Compound & Symmetry & Case & Theory & Remark & Result \\
\hline
c-Si & - & H interstitial adjacent to a C substitutional, total magnetic moment 1 μB for q = 0 and 0 μB for q = -1 & HISS & this method missed its lab check & transition level above valence band (0/-1) 1.40 eV; transition level below conduction band (0/-1) 0.02 eV \\
cubic BN & - & vacant N site adjacent to a C dopant on a B site, ground-state configuration in each charge state & r²SCAN & the pair may not be bound; not checked against measurements & transition level above valence band (+2/+1) 1.97 eV; pressure coefficient of the transition level's height above the valence band (+2/+1) -9 meV/GPa; pressure coefficient of the transition level's depth below the conduction band (+2/+1) 12 meV/GPa \\
monoclinic HfO$_2$ & #14 & As dopant on a Hf site, total magnetic moment 0 μB for q = +1 and 1 μB for q = 0 & r²SCAN & one charge is never the lowest (negative U); this method missed its lab check & transition level above valence band (+1/0) 1.91 eV; transition level below conduction band (+1/0) 2.68 eV \\
α-quartz SiO2 & P3221 & Sb on Si's site, in its lowest form at each charge & r²SCAN & not checked against measurements & transition level above valence band (+1/0) 2.68 eV; pressure coefficient of the transition level's height above the valence band (+1/0) 76 meV/GPa; pressure coefficient of the transition level's depth below the conduction band (+1/0) 17 meV/GPa \\
wurtzite ZnO & #186 & Rh dopant on a Zn site & HSE & less sure for a partly filled d or f shell; a charge may not be stable; the host's gap may be too narrow & transition level above valence band (+2/+1) 1.01 eV; transition level below conduction band (+2/+1) 1.53 eV; transition level above valence band (+1/0) 1.20 eV; transition level below conduction band (+1/0) 1.35 eV \\
interstitial O in amorphous InGaZnO4 & - & at a site where it rests at charge 0 as a peroxide ion, with O bonded to Ga at 1.88 Å, Zn at 2.07 Å, and O bonded to Zn at 2.00 Å, Zn at 2.22 Å & r²SCAN & a learned potential made the glass; not checked against measurements, and a related check on crystals missed; one site in one model; includes a lasting rearrangement of the glass & transition level above valence band (0/-2) 0.58 eV \\
ZrO$_2$ & #137 & Be dopant on a Zr site & DD-RSH-CAM & - & transition level above valence band (+4/+3) 1.82 eV; transition level below conduction band (+4/+3) 4.85 eV \\
alpha-Si3N4 & P31c & Ir on Si's site, on the 6c site with 4 N neighbours at a mean 1.74 Å & G0W0 from r2SCAN + r2SCAN relaxation energies & not converged with the cell's size; spin-orbit coupling matters here, and is left out; less sure for a partly filled d or f shell; a charge may not be stable; the carriers may be the host's own; the host's gap may be too narrow; not checked against measurements & transition level above valence band (+2/+1) -0.12 eV \\
substitutional Re at the W site in a freestanding 2H-WSe$_2$ monolayer under a compressive biaxial strain of 2% & - & - & rev-vdW-DF2 & such values missed their lab check & transition level above valence band (+1/0) 0.98 eV; transition level below conduction band (+1/0) 0.57 eV; transition level relative to the vacuum level (+1/0) -4.26 eV; transition level above valence band (0/-1) 1.59 eV; transition level below conduction band (0/-1) -0.05 eV; transition level relative to the vacuum level (0/-1) -3.64 eV \\
freestanding monolayer 2H-MoTe$_2$ with O$_2$ at the Te site & - & - & r2SCAN+rVV10 with spin–orbit coupling & such values missed their lab check & transition level above valence band (-1/-2) 1.70 eV; transition level below conduction band (-1/-2) -0.66 eV; transition level relative to the vacuum level (-1/-2) -3.25 eV \\
intralayer interstitial C in free-standing monolayer MoS$_2$ (2H phase) & - & - & dielectric-dependent range-separated hybrid r2SCAN & the same atoms are lower as another defect; such values missed their lab check & transition level above valence band (0/-1) 2.37 eV; transition level below conduction band (0/-1) 0.38 eV; transition level relative to the vacuum level (0/-1) -4.29 eV \\
Dy$_2$O$_3$ & #206 & P dopant on a Dy site, site 8a, first coordination shell 6 × O, average site–O distance 2.28 Å & G0W0 from r2SCAN + r2SCAN relaxation energies & the host's gap may be too narrow; not converged with the cell's size; not checked against measurements; 4f levels left out & transition level above valence band (+2/0) 3.39 eV \\
zinc-blende GaP & F-43m & interstitial Si & r2SCAN with HSE06 band edges & a lower state may be missing; the guest may have taken a host atom's site & transition level above valence band (+2/0) 1.13 eV; transition level below conduction band (+2/0) 1.13 eV; transition level above valence band (0/-1) 1.55 eV; transition level below conduction band (0/-1) 0.71 eV; transition level above valence band (-1/-2) 1.81 eV; transition level below conduction band (-1/-2) 0.45 eV \\
Si_W in free-standing monolayer 2H-WS$_2$ & - & - & rev-vdW-DF2 & such values missed their lab check & transition level above valence band (-1/-2) 1.81 eV; transition level below conduction band (-1/-2) 0.05 eV; transition level relative to the vacuum level (-1/-2) -4.11 eV \\
rhombohedral YOF & #166 & Ru interstitial & G0W0 from r2SCAN + r2SCAN relaxation energies & a lower state may be missing; less sure for a partly filled d or f shell; an unsure finite-size correction; the host's gap may be too narrow; not converged with the cell's size; not checked against measurements & transition level above valence band (+3/+2) 2.38 eV \\
alpha-Al$_2$O$_3$ & - & P dopant on an Al site, total magnetic moment 0 μB for q = +2 and 1 μB for q = +1 & HISS & one charge is never the lowest (negative U); this method missed its lab check & transition level above valence band (+2/+1) 5.82 eV; transition level below conduction band (+2/+1) 3.62 eV \\